{"compound": "indium gallium zinc oxide", "space_group": "P2/m, no. 10", "system": "zinc-on-gallium antisite defect neighboring a magnesium-on-zinc substitution, no cation disorder, net spin moment per supercell 1 μB in charge state 0 and 0 μB in charge state -1", "method": "hybrid DFT (HSE06)", "remark": "such values missed their lab check", "effective phonon energy (charge 0, along the 0/-1 configuration coordinate) [meV]": 27, "relaxation energy (charge -1, from the geometry of charge 0) [eV]": 1.08, "Huang Rhys factor (charge -1, from the geometry of charge 0)": 29, "effective phonon energy (charge -1, along the 0/-1 configuration coordinate) [meV]": 33, "emission width at 0 K (electron capture at charge 0) [eV]": 0.51}
{"compound": "non-crystalline In-Zn oxide of metal composition In:Zn = 2:1", "system": "Zn atom (bonded to 5 O at 1.96 to 2.32 Å), pristine, quenched model 5", "method": "HSE06 on r²SCAN geometries", "remark": "such values missed their lab check; a learned potential made the glass", "quadrupole coupling C_Q of ⁶⁷Zn [MHz]": 24.3}
{"compound": "zincblende indium monophosphide", "space_group": "F4̄3m, no. 216", "system": "indium-on-phosphorus antisite defect, charge +1, spin 3/2, about Td symmetry, nucleus: P with 4 In at 2.55 to 2.56 Å, 8.38 Å from the atom with the most spin, mean of 12 alike", "method": "PBEsol on HSE06 geometries", "net spin on the atom (in its Voronoi cell) [electrons]": 0.018}
{"compound": "O vacancy near the a-Al₂O₃/ZnO(112̄0) interface", "system": "interface 2, depth 5.3 Å into a-Al₂O₃, 3 aluminum neighbors", "method": "hybrid DFT (HSE06)", "remark": "one site in one model; one charge is only metastable; a nearby site is lower; a lower state of another sort isn't counted; not converged with the cell's size; a lower structure may be missing; this method missed its lab check; includes rebonding", "mass-weighted displacement ΔQ between the charge states (+2/0) [amu^½ Å]": 17.1}